First-principles data

compound, space group, system, method, cell volume per atom [Å³ per atom]
ordered Ge0.5Si5.5C, "R3m, no. 160", -0.8% uniaxial strain along [0001], r²SCAN+rVV10, 17.3
MgTiAuLi, F-43m, -, TM, 16.0